Calculated properties

crystal  symmetry  case  method  remark  nearest-neighbor Sn–Si distance (4 Si atoms) [angstrom]  Sn–Si stretching force constant for the 4 nearest Si neighbors [eV/Å²]
3C-SiC  F-43m  Sn on C's site, charge +3, 3 unpaired electrons  PBEsol  its small supercell probably lowers the symmetry; from a small supercell, whose images affect the defect strongly  2.37  12.4